Calculated properties

Crystal  Case  Functional  Remark  Result
(110)-oriented silicon terminated with one hydrogen per topmost surface atom  reaction SnCl4 → SnCl3* + Cl* (opening one of the surface's Si-Si bonds), supercell area of 1.25 nm²  r²SCAN+rVV10  -  final-state (FS) bond length of the new Sn–Si bond 2.61 angstrom; final-state (FS) bond length of the new Cl–Si bond 2.09 angstrom
the gas-phase reaction Al(CH3CH(CH2)CH3)2Cp → AlH(CH3CH(CH2)CH3)Cp + CH3C(CH2)CH3  -  ωB97M(2)//PBE0-D3(BJ)  the same calculation in ωB97M-V missed its lab check on main-group barriers  ΔH‡ at 298 K for one step 138.7 kJ/mol